We ran DFT (LDA) on a sheet of WPI (+1.5% biaxial strain in its plane) and found that its energy relative to the unstrained cell is 5.191 meV/atom and its mean in-plane stress, positive in tension is 1.637 N/m. When orthorhombic O8 Pb1 Si2 Zr1 [Pmmm] is calculated with DFT-PBE, the volume is 11.1 Å³ per atom. We ran DFT-PBEsol on monoclinic C2 N2 Sr1 Te2 [C2/c] and found that its formation energy is -0.08 eV per atom. When tetragonal I2 Mg4 N1 Sb1 [I-4m2] is calculated with SevenNet-0 (machine-learned potential), the formation energy is -0.50 eV per atom.